First-principles data

At the rev-vdW-DF2 level, the CHC/NiSi(010) adlayer (Ni/Si-terminated substrate, axes b < a < c) (in-plane cell area 1.16 nm²) (remark: the surface itself rearranges) shows a work function at a coverage of 10.4 per nm² of 3.67 eV and an adsorbate Bader charge, averaged over the adlayer, at 10.4 adsorbates/nm² of -1.45 e.